Compound	Space group	System	Functional	Result
FeHf4	-	film, in (100) orientation,, about 12 Å thick, with Sc for the outermost Hf	DFT-PBEsol	mean distance to the nearest neighbour 2.639 Å; height between the outermost atoms 10.65 Å; distance from a replaced site to the nearest atom of the rest of the film 3.032 Å
B4P3As	#156	(11-20) slab, 6.5 Å film	hybrid DFT (HSE06)	mean distance to the nearest neighbour 1.907 Å; distance between the film's outermost nuclei 5.349 Å; shortest distance between two atoms 1.856 Å
Pt2Pd2Sn	-	(100) film, about 9 Å thick ({100} on the underlying tetragonal axes), with Co for the outermost Pd	DFT-PBEsol	mean distance to the nearest neighbour 2.614 Å; height between the outermost atoms 7.843 Å; distance from a replaced site to the nearest atom of the rest of the film 2.455 Å
Pt2YMgSi2	#164	(11-20) slab, 8.4 Å film	DFT (r2SCAN)	mean distance to the nearest neighbour 2.546 Å; distance between the film's outermost nuclei 6.734 Å; shortest distance between two atoms 2.361 Å
IrCo4Pt	P-3m1	(10-10) surface, 4.5 Å film	DFT-PBEsol	mean distance to the nearest neighbour 2.366 Å; distance between the film's outermost nuclei 3.194 Å; shortest distance between two atoms 2.284 Å
In4AuSb	#166	(11-20) slab, 6.9 Å film	DFT (r2SCAN)	mean distance to the nearest neighbour 2.907 Å; distance between the film's outermost nuclei 5.381 Å; shortest distance between two atoms 2.792 Å
NaHgSe	C2/m	(010) surface, 10.7 Å film	hybrid DFT (HSE06)	mean distance to the nearest neighbour 2.604 Å; distance between the film's outermost nuclei 8.048 Å; shortest distance between two atoms 2.466 Å
Ba2SrAu6	P6/mmm	(10-10) surface, 14.3 Å film	DFT (r2SCAN)	mean distance to the nearest neighbour 2.956 Å; distance between the film's outermost nuclei 11.93 Å; shortest distance between two atoms 2.737 Å